GGA-PBEsol run on As3P [R-3m] finished: calculated gap between filled and empty levels = 0.000 eV
GGA-PBEsol run on GaB2P3 [P3m1] finished: calculated gap between filled and empty levels = 0.000 eV
r²SCAN run on ordered In0.5Ga0.25Al0.25Sb [P-4m2], Ge substitutional on Ga (Ge_Ga), 1/4 substitution finished: calculated gap between filled and empty levels = 0.000 eV
GGA-PBE run on ordered Ta0.5Nb0.5P2 [Cm], Sn substitutional on Nb (Sn_Nb), 1/6 substitution finished: calculated gap between filled and empty levels = 0.000 eV